Computed values

## gas-phase dissociation TiCpMe2⁻ → TiCpMe + CH3⁻
ωB97M-V//ωB97X-D3(BJ) results
remark: not checked against measurements
D(0 K): 3.07 eV

## gas-phase dissociation TeMeCl⁻ → TeMe + Cl⁻
ωB97M-V//ωB97X-D3(BJ) results
remark: not checked against measurements
D(0 K): 0.50 eV

## the gas-phase dissociation TiHCl2⁺ → TiHCl⁺ + Cl
ωB97M-V//ωB97X-D3(BJ) results
remark: not checked against measurements; a ground state's spin is unsure
D(0 K): 3.57 eV

## breakup of the free negative ion YF2⁻ into YF and F⁻ fragments
ωB97M-V//ωB97X-D3(BJ) results
remark: not checked against measurements
D(0 K): 4.06 eV

## gas-phase dissociation Mg(tBu)Cl⁺ → Mg(tBu) + Cl⁺
ωB97M-V//ωB97X-D3(BJ) results
remark: not checked against measurements
D(0 K): 10.14 eV

## dissociation of Ga(O2CH)2⁺ into Ga(O2CH)⁺ and O2CH in the gas phase
ωB97M-V//ωB97X-D3(BJ) results
remark: not checked against measurements
D(0 K): 4.58 eV

## gas-phase dissociation AlH2(hmds)⁻ → AlH(hmds) + H⁻, hmds: bis(trimethylsilyl)amido
ωB97M-V//ωB97X-D3(BJ) results
remark: not checked against measurements
D(0 K): 3.11 eV

## reaction BCl(NH2)⁺(g) → B(NH2)(g) + Cl⁺(g)
ωB97M-V//ωB97X-D3(BJ) results
remark: not checked against measurements
D(0 K): 9.93 eV

## the gas-phase dissociation ReH3⁺ → ReH2 + H⁺
ωB97M-V//ωB97X-D3(BJ) results
remark: not checked against measurements; a ground state's spin is unsure
D(0 K): 8.41 eV

## gas-phase dissociation ScCl2(NEtMe)⁻ → ScCl2 + NEtMe⁻
ωB97M-V//ωB97X-D3(BJ) results
remark: not checked against measurements
D(0 K): 4.37 eV

## reaction InF(OH)⁺(g) → In(OH)(g) + F⁺(g)
ωB97M-V//ωB97X-D3(BJ) results
remark: not checked against measurements
D(0 K): 11.96 eV

## the gas-phase dissociation InMe2(NH2)⁻ → InMe(NH2) + CH3⁻
ωB97M-V//ωB97X-D3(BJ) results
remark: not checked against measurements
D(0 K): 2.90 eV